Formula & Case & Functional & Remark & C_Q(⁷¹Ga) [MHz] \\
\hline
amorphous InGaZnO4 (cooled at 270 K/ps) & Ga atom (bonded to 4 O; 2.75 Å from the defect) at interstitial H (charge -1; as H on metal; nearest metals Zn at 1.7 Å, In at 1.9 Å, Zn at 2.6 Å, Ga at 2.8 Å and Ga at 3.0 Å) & HSE06 on r2SCAN geometries & such values missed their lab check; a learned potential made the glass; usually not the lowest form at this charge & 14.2 \\